Simulation summary

## H-passivated Si(111) slab, one H per top Si atom, with 5.2 HF per square nanometre adsorbed on it, 1.15 nm² cell
RPBE//r2SCAN+rVV10 results
remark: a rebuilt layer, which a real surface needn't reach; r2SCAN+rVV10 missed its lab check on level shifts
ΔE_vac vs. the unmodified surface (referenced to the potential deep in the slab): 0.89 eV

## initially bare α-Al2O3(1-102), after adsorbing 0.8 HBr per nm², 1.22 nm² cell
RPBE//r2SCAN+rVV10 results
ΔE_vac vs. the unmodified surface (referenced to the potential deep in the slab): 0.54 eV